Computed values

When C2H3N3O5SZn2 (Pnma, orthorhombic) is calculated with r²SCAN+rVV10, the B is 54.1 GPa.
When As4IrLa2Pd3 (P-4m2, tetragonal) is calculated with r2SCAN, the B is 126 GPa.